DFT results

| compound | symmetry | method | ΔH_f [eV per atom] |
|---|---|---|---|
| TiTcRhGe | F-43m, No. 216 | r²SCAN | -0.73 |
| Pb4O(BO3)(PO4) | P21/c, No. 14 | r²SCAN | -1.90 |
| BaMn4Sb12 | Im-3, No. 204 | r²SCAN+rVV10 | -0.22 |
| HfPtSi | F-43m, No. 216 | r²SCAN | -1.11 |
| K2PuZrS4 | P2/m, No. 10 | r²SCAN | -1.85 |
| LaZrSb | I4/mmm, No. 139 | r²SCAN+rVV10 | -0.96 |
| Sr2Zn4AlGe3 | P-4m2, No. 115 | r²SCAN | -0.41 |
| BaSi3 | P63/mmc, No. 194 | r²SCAN | -0.23 |
| C12H8CdN8 | C2/c, No. 15 | r²SCAN+rVV10 | 0.10 |
| ordered NaSe0.5S0.5 | P-6m2, No. 187 | r²SCAN | -1.00 |
| K3USn2S6 | C2/m, No. 12 | r²SCAN+rVV10 | -1.27 |
| Tl2AcNp3O12 | C2/m | r²SCAN+U | -2.64 |
| K4TiS4 | P42/nmc, No. 137 | r²SCAN+rVV10 | -1.56 |
| Pd3Sb | I4/mmm, No. 139 | r²SCAN | -0.38 |
| CaPdGa2Si | Cmcm, No. 63 | r²SCAN | -0.63 |
| Ti2BiN | P63/mmc | r²SCAN | -0.98 |
| Ag(O2)F | C2221, No. 20 | r²SCAN | -0.53 |
| Sc5P4O | I4, No. 79 | r²SCAN | -1.93 |
| Hf5TaSi4 | P4/m, No. 83 | r²SCAN | -0.84 |
| Ag3Zn | Pmmn, No. 59 | r²SCAN | -0.01 |
| FeRh4CuAl2 | P4/mmm, No. 123 | r²SCAN | -0.67 |
| Co(BrO4)2·6H2O | P-3m1, No. 164 | r²SCAN+rVV10 | -0.64 |
| K2Na2Sm4Ta2O13 | C2/c, No. 15 | r²SCAN | -3.16 |
| SnIr2Te6 | C2/m | r²SCAN+rVV10 | -0.21 |
| KBaNpS4 | I4mm, No. 107 | r²SCAN+rVV10 | -1.78 |
| Ba3Np2PuO9 | P-3m1, No. 164 | r²SCAN+U | -3.38 |
| Ca2Ag3Zn4Al | P-4m2, No. 115 | r²SCAN | -0.21 |
| YIr2Ga3 | Cmcm | r²SCAN | -0.72 |
| Ca3(SeO3)2Cl2 | C2, No. 5 | r²SCAN | -2.23 |
| Sr8PdGa2 | C2/m, No. 12 | r²SCAN+rVV10 | -0.26 |
| Co2ZnC | R3m, No. 160 | r²SCAN | 0.17 |
| CeNi2Si2 | I4/mmm, No. 139 | r²SCAN | -0.81 |